{"formula": "Al3As2Sb", "sg": "Cm, no. 8", "xc": "WC", "computed band gap [eV]": 0.98}
{"formula": "Al4PAs3", "sg": "Cm", "case": "-1.5% biaxial strain in the (001) plane", "xc": "PBE0@PBE", "computed smallest direct gap [eV]": 3.170}
{"formula": "LaLuAl2O6", "sg": "P4/mmm, no. 123", "xc": "PBE", "volume [Å³/atom]": 10.5}
{"formula": "InGa2Al2Sb5", "sg": "R3m", "xc": "PBE", "lowest optical phonon at the zone centre (negative if imaginary) [cm⁻¹]": 28.99}
{"formula": "ZrTiO4", "sg": "I-4m2", "case": "+3% uniaxial strain along [001]", "xc": "CHGNet 0.3.0 (machine-learned potential)", "energy relative to the unstrained cell [meV/atom]": 2.937, "uniaxial stress, positive in tension [GPa]": 2.640}
{"formula": "Sn2Si3CGe4", "sg": "R3m", "xc": "PET-MAD-S 1.6 (machine-learned potential)", "lowest optical phonon at the zone centre (negative if imaginary) [cm⁻¹]": 35.13}
{"formula": "TaNbO5", "sg": "Pm, no. 6", "xc": "HSE06@PBE", "computed smallest direct gap [eV]": 4.310}
{"formula": "In2B3N3P2", "sg": "Cm, no. 8", "case": "at p = 5 GPa", "xc": "PBE", "mean electron effective mass [m_e]": 0.50}
{"formula": "TaW3S8", "sg": "Pmm2, no. 25", "case": "at p = 8 GPa", "xc": "optB88-vdW", "density of states within about 0.4 eV of the Fermi level [states/eV per atom]": 0.212}
{"formula": "Li2AgF6", "sg": "Cmmm, no. 65", "xc": "SevenNet-0 (machine-learned potential)", "remark": "without LO-TO splitting", "highest zone-center phonon frequency [cm-1]": 441}
{"formula": "Ga3AsSb2", "sg": "Imm2, no. 44", "xc": "PBE", "volume [Å³/atom]": 27.9}
{"formula": "In2GaAlS6", "sg": "P-6m2, no. 187", "xc": "PBEsol", "hole mass (harmonic mean over directions) [m_e]": 0.856}